Computed values

Crystal, Space group, Case, Method, Result
V2WO8, Cm, -, r²SCAN, shear modulus 49 GPa; Young's modulus 126 GPa
chalcopyrite lithium indium telluride, -, -, r2SCAN+rVV10, volume 32.7 Å³/atom
trigonal VCrAl, P3m1, (11-20) face, r²SCAN, work function 4.73 eV
hexagonal Co3Pd3GeSi2, P-62m, (11-20) face, r²SCAN, surface energy 1.68 J/m2
orthorhombic FeCo2Os, Cmcm, -, GGA-PBEsol, density 13.74 g/cm³; energy above competing phases 49 meV/atom; states at Fermi level 1.14 per eV per atom
triclinic Mn2HfWO6, P1, -, the RPA on the spins' coupling (on r2SCAN+U's orbitals), lead of parallel spins by the RPA -67 meV per magnetic atom
orthorhombic NbInSn, Cmce, -, r²SCAN, net moment 0.00 μB/atom
Cu2Au4O3, P-4m2, -, r²SCAN, energy of formation -0.27 eV/atom
hexagonal ordered Hf0.125Ti0.875, P6_3/mmc, -, r²SCAN, bulk modulus 98 GPa
monoclinic Bi2TaO5, P2/c, -, r2SCAN+rVV10, density 9.32 g/cm³; energy above competing phases 40 meV/atom; cohesive energy 5.56 eV/atom; states at Fermi level 0.03 per eV per atom
orthorhombic Ti2RuO5, Pmn2_1, -, r2SCAN+U, energy of formation -2.66 eV/atom
orthorhombic MgAlON, Pca2_1, -, r²SCAN, shear modulus 84 GPa; Young's modulus 214 GPa
T2-MgAl2C2, -, -, r2SCAN+rVV10, density 2.99 g/cm³; energy above competing phases -40 meV/atom; cohesive energy 5.14 eV/atom
hexagonal TiFe2GaC2, P6_3/mmc, -, GGA-PBEsol, bulk modulus 208 GPa
hexagonal Ti4GeN3, P6_3/mmc, -, r²SCAN, bulk modulus 225 GPa
CsAu3Sn, Pm-3m, -, r2SCAN+rVV10, density 9.41 g/cm³; energy above competing phases 168 meV/atom; cohesive energy 3.25 eV/atom; states at Fermi level 0.14 per eV per atom